First-principles data

Q: What does r²SCAN+rVV10 give for Mn2GaAl2Si (manganese gallium aluminum silicide) in P4mm?
A: The magnetization M is 0.7 μ_B/atom.

Q: What does DFT-PBE give for TiCrC2 (titanium chromium carbide) in P4/mmm (remark: not the ground state)?
A: The magnetization M is 0.3 μ_B/atom.